Calculated properties

fluorinated (-111) facet of m-ZrO<sub>2</sub> carrying 18.0 F per square nanometre, reaction ZrI4* → Zr vacancy + ZrI4(g) at a top Zr atom (originally bonded to 6 F; already out on the surface, 6.4 Å from its lattice site), surface: rebuilt, cell area: 1.33 nm² by r²SCAN+rVV10 (remark: not checked against measurements; a state may be metastable; includes a rearrangement of the surface; the surface has many rebuilt forms, and lower ones may exist; the surface is metastable, as it has a lower form) => E<sub>des</sub>(etch product) 2.08 eV
GaF3(01-12) with one added GaF3 unit, reaction Ga(NH3)2* + 3 F* → GaF3(NH3)2(g) at the added Ga atom (originally bonded to 6 F), 2.01 nm² cell by r²SCAN+rVV10 (remark: not checked against measurements; a state may be metastable) => E<sub>des</sub>(etch product) 3.81 eV
ZrF<sub>4</sub> in amorphous form, reaction Zr(PMe3)* + 4 F* → Zr vacancy + ZrF4(PMe3)(g) at a top Zr atom (originally bonded to 6 F), 1.39 nm² slab cell by ωB97M-V//r²SCAN+rVV10 (remark: not checked against measurements; one site of one small amorphous model) => E<sub>des</sub>(etch product) 3.53 eV